Computed values

[DFT (PBEsol)] PbNb2 in #139: minimum optical phonon frequency ω_min at the Γ point (imaginary modes negative) = 137.5 1/cm
[rVV10] InHAt2 in #194: D(E) averaged from about 0.2 eV below to about 0.2 eV above E_F = 0.671 states/eV per atom